Simulation summary

At the HISS level, an O vacancy near the interface of SiO2 on relaxed Si0.25Ge0.75(001) (0.5 Å into the amorphous SiO2 from interface 2, at a site bonded to 2 Si) (remark: one site in one model; shallow levels aren't counted) shows a stable charge state q for EF anywhere in the Si0.25Ge0.75 band gap of 0.00 e.
At the rev-vdW-DF2 level, the band of the symmetric N-H stretch of weakly hydrogen-bonded NH2 bonded to two Hf (2 modes per cell) at the reacting site after the step N-H* + HfCl4 → N-HfCl3* + HCl on aminated monoclinic-phase HfO2(001) surface with 3.8 nm⁻² bridging NH2 plus 3.8 nm⁻² bridging OH (lateral cell size 1.1 nm²) (remark: not checked against measurements; the product may have lower forms) shows a surface-normal component of the infrared intensity per cell of 19 km/mol.
At the ωB97M-V//r²SCAN+rVV10 level, the etch step *Ti + *OH + HCl(g) → *Ti-Cl + H2O(g) (HCl turning OH into H2O) on hydroxylated anatase TiO2(001), with 4.7 terminal OH per nm² (1.28 nm² cell) (remark: not checked against measurements; other bonds change too) shows a reaction energy ΔE = E(separated products) − E(separated reactants), best site found of -0.06 eV.
According to r²SCAN on HSE06 geometries, Co_C in cubic C (space group Fd-3m) (charge 0, spin 1/2, about C2v symmetry, nucleus: C with 4 C at 1.53 to 1.55 Å, 3.84 Å from the atom with the most spin, mean of 4 alike) (remark: in a test radical the isotropic part was over 25% off the all-electron value) has an isotropic ¹³C hyperfine coupling constant of 8.97 MHz and an anisotropic ¹³C HFC A_aniso (A∥ = A_iso + 2A_aniso) of 1.21 MHz.
According to LAK on r²SCAN geometries, a Zn atom (bonded to 4 O at 1.94 to 2.04 Å) in amorphous multicomponent oxide with In, Ga and Zn cations in a mole ratio of 5:1:3 (melt-quench model no. 6, without defects) (remark: such values missed their lab check; a learned potential made the glass) has an electric quadrupole interaction constant C_Q(⁶⁷Zn) of 18.9 MHz.
At the HSE06 level, N on O's site next to Zn on In's site in bixbyite In2O3 (space group Ia-3) (charge +1, spin 1/2, on the In site with 6 O at a mean 2.19 Å, about C1 symmetry, nucleus: In with 5 O at 2.16 to 2.20 Å and 1 N at 2.27 Å, 2.27 Å from the atom with the most spin) shows a CQ(¹¹⁵In) of 127 MHz, an asymmetry of the EFG tensor of 0.59, a net unpaired spin inside the atomic Voronoi polyhedron of -0.001 electrons, a s-orbital spin population in the atom's PAW sphere of -0.004 electrons, a net p-electron spin within the atom's projector augmented-wave sphere of -0.001 electrons and a d-projected spin magnetization within the atom's PAW sphere of 0.003 electrons.
According to r2SCAN, an O atom (bonded to 3 In and 1 Zn; 3.00 Å from the defect) at an O vacancy holding two H (charge +2; as one H on metal and a hydroxyl; the missing O was bonded to 4 In; nearest metals In at 2.1 Å, In at 2.3 Å, In at 2.3 Å, In at 2.6 Å and Ga at 3.5 Å) in amorphous multicomponent oxide with In, Ga and Zn cations in a mole ratio of 3:1:2 (remark: not checked against measurements; a learned potential made the glass; without the cell's charged background, about 0.2 eV higher per unit of positive charge; with the core hole its sign may differ) has an initial-state oxygen 1s core-electron binding energy minus its mean value in the film without defects of 0.39 eV and an initial-state O 1s core-level binding energy shift relative to the same atom in the defect-free structure of 0.30 eV.
At the RPBE-D3//r²SCAN+rVV10 level, atomic nitrogen on an unsupported MoSe2 monolayer (coverage 0.66 per nm², reacted: SeN (with Se from the surface, on Mo)) (remark: not checked against measurements; other products may be lower) shows a reactive adsorption energy from the gas (negative if exothermic) of -2.99 eV.
At the LAK on r²SCAN geometries level, a Ga atom (bonded to 5 O; 3.75 Å from the defect) at an O vacancy holding one H (charge +1; as H on metal; the missing O was bonded to 4 In; nearest metals In at 2.2 Å, In at 2.2 Å, In at 2.4 Å, In at 2.6 Å and In at 3.6 Å) in amorphous In-Ga oxide (In:Ga = 2:1) (remark: such values missed their lab check; a learned potential made the glass) shows a ⁷¹Ga quadrupole coupling constant (C_Q) of 11.9 MHz.
According to r2SCAN, an unsupported (110) film with a thickness of 1.09 nm, made of cubic NTa (space group Fm-3m) (7-atomic-layer-thick film) (remark: magnetic here, unlike the bulk, perhaps spuriously) has a N(EF) of 0.354 states/(eV atom).
According to LC-ωPBE-D3(BJ)/SMD//B3LYP-D4 with no outer waters and a literature proton hydration energy, the dissociation of [Cd(HSO4)(H2O)5]⁺ into [Cd(SO4)(H2O)5] and H⁺ in aqueous solution (ligand, in any protonation state: sulfate) (remark: the same calculation in ωB97M-V/SMD missed its lab check; the method's mean absolute error on like measurements is 4.1 log units) has a −log₁₀ Ka (T = 25 °C) of -0.4.
At the PBEsol on HSE06 geometries level, Al on Si's site next to interstitial Li in α-quartz SiO2 (space group P3221) (charge -1, spin 1/2, about C1 symmetry, nucleus: Si with 4 O at 1.63 to 1.70 Å and 1 Li at 2.62 Å, 2.65 Å from the atom with the most spin) (remark: this charge is never the stable one) shows a net unpaired spin inside the atomic Voronoi polyhedron of 0.178 electrons.